Simulation summary

At the DFT-r2SCAN level, ThCu₂P₂ (Pnma, No. 62) shows a magnetic moment of 0.00 μB per atom.

According to DFT-r2SCAN, YbMg₄S₅ (I4/m, No. 87) has a magnetic moment of 0.00 μB per atom.

According to DFT-PBEsol, Tl₂CdSiTe₄ (I4̄2m, No. 121) has a magnetic moment of 0.00 μB per atom.

At the r2SCAN+rVV10 level, NaGaTeS (Ima2) shows a magnetic moment of 0.00 μB per atom.

At the DFT-r2SCAN level, CuAgZn₄ (F4̄3m, No. 216) shows a magnetic moment of 0.00 μB per atom.

According to DFT-r2SCAN, ScNi₄H₅ (I4/m, No. 87) has a magnetic moment of 0.00 μB per atom.

According to DFT-r2SCAN, KSc2AsS2 (P-3m1) has a magnetic moment of 0.00 μB per atom.

According to DFT-r2SCAN, ZrTcAs (P-62m) (remark: the magnetic order is undecided) has a magnetic moment of 0.02 μB per atom.

At the DFT-r2SCAN level, Ac₃InN (Pm3̄m, No. 221) shows a magnetic moment of 0.00 μB per atom.

At the DFT-r2SCAN level, beta-iron monoboride (Pnma, No. 62) shows a magnetic moment of 0.00 μB per atom. In experiments on it, the saturation moment per atom is 0.56 μB (extrapolated to 0 K).

According to r2SCAN+rVV10, WOSCl₆ (C2, No. 5) has a magnetic moment of 0.00 μB per atom.

At the DFT-r2SCAN level, Y3Pd2Si3 (Cmcm) shows a magnetic moment of 0.00 μB per atom.

At the DFT-r2SCAN level, LuHfN₂ (I4₁/amd, No. 141) shows a magnetic moment of 0.00 μB per atom.

According to vdW-DF3-opt2, NaLiS (P213) has a magnetic moment of 0.00 μB per atom.

At the r2SCAN+rVV10 level, Ba₃Pb₅S₈ (P1, No. 1) shows a magnetic moment of 0.00 μB per atom.

According to DFT-r2SCAN, KIr2P2 (I4/mmm) has a magnetic moment of 0.00 μB per atom.

According to rev-vdW-DF2, SrBi2O6 (P-31m) has a magnetic moment of 0.00 μB per atom.

At the DFT-r2SCAN level, Li₂PdAg₂ (P4/mmm, No. 123) shows a magnetic moment of 0.00 μB per atom.

According to DFT-r2SCAN, Rb₂Al₂O(BO₃)₂ (P3̄1c, No. 163) has a magnetic moment of 0.00 μB per atom.

According to r2SCAN+rVV10, LiSb₂As (P4/mmm, No. 123) has a magnetic moment of 0.00 μB per atom.

At the DFT-r2SCAN level, VNi3 (P63/mmc) shows a magnetic moment of 0.00 μB per atom.

At the DFT-r2SCAN level, Na2CoS2 (Ibam) shows a magnetic moment of 0.00 μB per atom.

At the DFT-r2SCAN level, Ag₅PS₄Cl₂ (Amm2, No. 38) shows a magnetic moment of 0.00 μB per atom.

At the r2SCAN+rVV10 level, rubidium calcium bromide (Pnma, No. 62) shows a magnetic moment of 0.00 μB per atom.

At the DFT-PBEsol level, tricalcium tungstate (R3, No. 146) shows a magnetic moment of 0.00 μB per atom.

According to DFT-PBE, ScIn₂Sn₂ (Cmmm, No. 65) has a magnetic moment of 0.00 μB per atom.

According to DFT-r2SCAN, lithium aluminum molybdate (C2, No. 5) has a magnetic moment of 0.00 μB per atom.

According to DFT-r2SCAN, Zr₂MoPd (Fm3̄m, No. 225) has a magnetic moment of 0.00 μB per atom.

According to DFT-HSE06, antifluorite sodium selenide has a magnetic moment of 0.00 μB per atom.

At the DFT-r2SCAN level, LiSn (I2₁3, No. 199) shows a magnetic moment of 0.00 μB per atom.

According to DFT-PBEsol, LiAlSi (P4/nmm) has a magnetic moment of 0.00 μB per atom.

At the r2SCAN+rVV10 level, thallium(I) phosphate (P3̄, No. 147) shows a magnetic moment of 0.00 μB per atom.